First-principles data

Crystal & Symmetry & Method & Result \\
\hline
Cr$_{2}$La$_{3}$N$_{6}$ & No. 139 & r²SCAN & mean Bader charge on lanthanum atoms 1.89 e; mean Bader charge on chromium atoms 1.64 e; mean Bader charge on nitrogen atoms -1.49 e \\
BaGa$_{7}$Zn$_{5}$ & No. 44 & r²SCAN & cell volume per atom 18.2 A^3/atom \\
Au$_{9}$Sc$_{3}$Zn$_{2}$ & No. 71 & r²SCAN & principal EFG component V$_{zz}$ at the Zn site 1.69 ×10²¹ V/m²; zinc electric field gradient (EFG) asymmetry parameter 0.60; size of the Zn NMR quadrupolar coupling C$_{Q}$ 5.00 MHz; position of the highest-frequency peak in the zinc NQR spectrum 1.41 MHz \\
C32H40Cl4N2Pd & P-1 & r²SCAN + spin-orbit coupling & spin splitting of the valence band 0.00 meV; spin-splitting coefficient α$_{VB}$ 0.00 eV Å; spin splitting Δ$_{CB}$ 0.00 meV; coefficient α of the linear-in-k spin splitting in the conduction band 0.00 eV Å \\
As$_{6}$Ca$_{5}$Ge$_{2}$ & No. 55 & r²SCAN & mean Bader charge on calcium atoms 1.43 e; mean Bader charge on germanium atoms 0.33 e; mean Bader charge on arsenic atoms -1.30 e \\
F$_{4}$Sn & No. 139 & r²SCAN + spin-orbit coupling & SOC-corrected r2SCAN band gap 4.23 eV \\
O$_{8}$Pa$_{3}$Th & No. 166 & HSE06 & calculated band gap 1.18 eV \\
CuMg$_{5}$Pt$_{6}$ & No. 71 & r²SCAN & occupation n_5d per Pt atom 9.4; mean energy of the filled platinum 5d states measured from the Fermi level -3.17 eV; occupation n_3d per Cu atom 9.8; mean energy of the filled copper 3d states measured from the Fermi level -2.35 eV \\
C$_{16}$H$_{18}$Cl$_{2}$N$_{2}$Pd & No. 2 & r²SCAN+rVV10 shifted to the HSE06 gap & direct absorption onset at α = 1 μm⁻¹ 3.48 eV; calculated absorption onset relative to the band gap 0.10 eV; direct absorption onset at α = 10 μm⁻¹ 3.54 eV; direct optical absorption coefficient α at λ = 589 nm 0.00 per μm; limiting efficiency of a 0.5-micrometre-thick solar cell based on the direct absorption spectrum 1.4 % \\
Bi$_{2}$BrO$_{4}$Yb & No. 123 & r²SCAN & Yb-site μ$_{spin}$ magnitude (incl. SOC) 0.84 μB \\
Ba$_{2}$Se$_{4}$SrY & No. 10 & r²SCAN+rVV10 & spectral reflectance R(λ) at 450 nm 15 %; spectral reflectance R(λ) at 550 nm 11 %; spectral reflectance R(λ) at 633 nm 7 %; spectral reflectance R(λ) at 650 nm 6 % \\
Au$_{4}$NiPd$_{5}$ & No. 123 & r²SCAN & Ni-site μ$_{spin}$ magnitude (incl. SOC) 1.12 μB \\
Co$_{2}$F$_{8}$SrZn & No. 10 & r²SCAN+U shifted to the HSE06 gap & refractive index n (λ → ∞) 1.51; ε$_{∞}$ 2.27; refractive index at a wavelength of 589 nm 1.52; long-wavelength birefringence 0.030; Δn at 589 nm 0.031; Abbe number V$_{d}$ 72 \\
FeGeSc$_{2}$Si & No. 12 & r²SCAN & bulk elastic modulus 106 GPa \\
NaLiAg2Cl4 & Pmn21 & r²SCAN+rVV10 & Li–Cl nearest-neighbor distance 2.54 Å; Ag–Cl nearest-neighbor distance 2.70 Å; Na–Cl nearest-neighbor distance 2.73 Å \\
L21 Ag$_{2}$InY & - & r²SCAN & formation enthalpy -0.41 eV atom⁻¹ \\
Cl$_{8}$K$_{6}$Ni & No. 225 & HSE06 & calculated band gap 4.69 eV \\
Ag$_{2}$CuPd & No. 123 & r²SCAN & size of the Cu NMR quadrupolar coupling C$_{Q}$ 9.62 MHz; position of the highest-frequency peak in the copper NQR spectrum 4.81 MHz; principal EFG component V$_{zz}$ at the Ag site 3.98 ×10²¹ V/m²; silver electric field gradient (EFG) asymmetry parameter 0.10 \\
AlZn$_{3}$ & No. 47 & r²SCAN & nearest-neighbour spacing d(Zn–Zn) 2.71 Å; Zn–Al nearest-neighbor distance 2.74 Å \\
Al$_{2}$CuHf$_{6}$ & No. 189 & r²SCAN & product of resistivity and electron mean free path along the least favourable axis 43.8 ×10⁻¹⁶ Ω m² \\
Ag$_{3}$InLa$_{3}$Mg$_{2}$ & No. 38 & r²SCAN & absorption cross section per particle volume (C$_{abs}$/V) for a small sphere immersed in water, 400 to 700 nm 23 μm²/μm³; absorption cross section per particle volume (C$_{abs}$/V) for a small sphere immersed in water, 700 to 1350 nm 5.6 μm²/μm³ \\
Co$_{2}$H$_{12}$Yb$_{3}$ & No. 164 & r²SCAN & position of the reflectivity dip 680 nm; R at the reflectance dip 9 % \\
AgAlF$_{6}$Mg & No. 163 & r²SCAN & 11 component of the elastic stiffness tensor in Voigt notation 125 GPa; 12 component of the elastic stiffness tensor in Voigt notation 65.5 GPa; 13 component of the elastic stiffness tensor in Voigt notation 41.1 GPa; 33 component of the elastic stiffness tensor in Voigt notation 57.3 GPa; 44 component of the elastic stiffness tensor in Voigt notation 15.7 GPa; 15 component of the elastic stiffness tensor in Voigt notation 6.4 GPa \\
Cs$_{2}$F$_{6}$FeK double perovskite & - & r²SCAN+U & occupation n_5p per Cs atom 6.0; cesium 5p band centre (filled states only, valence band top at zero) -5.28 eV; occupation n_3p per K atom 6.0; potassium 3p band centre (filled states only, valence band top at zero) -10.26 eV; occupation n_3d per Fe atom 5.5; iron 3d band centre (filled states only, valence band top at zero) -4.92 eV \\